- tetragonal ScRhInAl₄ (P4/mmm): r2SCAN average volume of scandium atoms by Bader partitioning 11.8 Å3, average volume of rhodium atoms by Bader partitioning 36.9 Å3, average volume of indium atoms by Bader partitioning 27.0 Å3, average volume of aluminum atoms by Bader partitioning 12.2 Å3
- tetragonal Ba₂MgZn₄Si₃ (P4̄m2): r2SCAN resistivity × MFP, worst axis 74.0 ×10⁻¹⁶ Ω m²
- tetragonal MgPdAg₂ (P4/mmm): r2SCAN density of states at the Fermi energy 0.24 per eV per atom
- tetragonal Hf₂Pt₉Ag (P4/mmm): r2SCAN ε_2^inter(0.5 eV) 41, ε_2^inter(0.75 eV) 30, ε_2^inter(1 eV) 28, ε_2^inter(1.25 eV) 21, ε_2^inter(1.5 eV) 25, ε_2^inter(2 eV) 37
- eta-Fe₂C: r2SCAN 400–700 nm absorption cross section per volume of a sphere in water in the small-particle limit 13 μm²/μm³, 700–1350 nm absorption cross section per volume of a sphere in water in the small-particle limit 5.1 μm²/μm³
- monoclinic RbNaTlF₃ (P2₁/m): r2SCAN conduction-band effective mass 0.61 m₀
- tetragonal Sr₂Pd₄Sn₃Ge (P4̄m2): r2SCAN formation enthalpy -0.7 eV atom⁻¹
- CaPd2Ga (P63/mmc): r2SCAN Pd NQCC (absolute value) 54.7 MHz, highest-frequency Pd NQR line 16.4 MHz, V_zz at the Ga nucleus 9.95 ×10²¹ V/m², electric field gradient asymmetry η at the gallium nucleus 0.00, Ga NQCC (absolute value) 41.2 MHz, highest-frequency Ga NQR line 20.6 MHz